Computed values

AgYSn₂ [#123], using the MgYSn₂ cell parameters by SCAN -> calculated electronic band gap 0.00 eV
Pb₄SnTe₅ [#71] by PET-OMAD-S (machine-learned potential) -> G_H 20.59 GPa, Hill-averaged Young's modulus 52.78 GPa, ν (Hill average) 0.282, v_L (polycrystal) 2.913 km s⁻¹, shear sound speed (polycrystalline) 1.606 km s⁻¹, Debye temperature Θ_D from the average sound velocity 166.2 K
Li₂HgCl₃I [#1] by DFT-PBEsol -> Debye temperature Θ_D from the average sound velocity 128.4 K
Nb2W2O11 [R-3m] by DFT (LDA) -> calculated smallest valence-to-conduction band gap at the same k-point 2.338 eV
ZrSnS₃Se [#156] by optB88-vdW (remark: without LO-TO splitting) -> highest Γ-point phonon frequency 321 cm^-1
Ca₂CdZnTe₄ [#82] by DFT (r2SCAN) -> reciprocal of the direction-averaged inverse hole effective mass 0.869 m_e
In₂Ga₂AlSb₅ [#119] by PET-OMat-S (machine-learned potential) -> ΔH_f -0.12 eV per atom
NbAu [#51] by r²SCAN+rVV10 -> ΔH_f -0.15 eV per atom